{"compound": "a-SiO₂ (4.1 OH/nm²)", "system": "etch step (*O)3SiF + Cl2(g) → (*O)2SiClF + *OCl (Cl2 breaking the Si-O back bond), Si site with initial bond lengths Si-F 1.58 Å and Si-O 1.60, 1.61, 1.63 Å, breaking the 1.63 Å bond, 1.45 nm² cell", "method": "HSE06-D3(BJ)//r²SCAN+rVV10 with a ωB97M-V cluster correction", "remark": "not checked against measurements; one patch of a glass that a learned potential made; one site of one small amorphous model; the reference surface relaxed to a lower form; the surface is metastable, as it has a lower form", "pre-reaction adsorption energy (negative = favorable) [eV]": -0.44, "energy of the product state with respect to the non-interacting reactants [eV]": 0.66}
{"compound": "otherwise H-covered Si(110)", "system": "reaction Ga(CH3)3(g) → Ga(CH3)2* + CH3* (dissociative adsorption) at two bonded surface atoms (bare Si and bare Si), 1.25 nm² cell", "method": "HSE06-D3(BJ)//r²SCAN+rVV10 with a CCSD(T) cluster correction", "remark": "not checked against measurements", "adsorption energy prior to reaction, negative for binding [eV]": -0.70, "overall reaction energy, from the separated reactants to the product [eV]": -2.92}